compound	symmetry	case	functional	surface energy [J/m²]
HfGeTe4	Cmc21	(110) surface, 11.5 Å film	PET-OMAD-S (machine-learned potential)	0.62
ordered LiTa0.5Nb0.5O3	R-3, No. 148	(11-20) surface, 7.8 Å thick film	DFT (PBE)	1.12